vanadium aluminum carbide (P6_3/mmc), B hopping between interstitial positions by RPBE on rescaled r2SCAN geometries (remark: not checked against measurements) => diffusion barrier in the (001) plane without zero-point correction 0.70 eV, migration energy Em within the (001) plane including r2SCAN ZPE 0.68 eV